Computed values

[DFT (r2SCAN)] corundum (alumina), Ga–C defect pair (GaAl–CO), charge +2, atom: C with 2 O at 1.52 to 1.56 Å, 1 Ga at 1.98 Å and 2 Al at 2.05 to 2.13 Å, part of the defect: Bader charge of C (ground state) = -0.31 e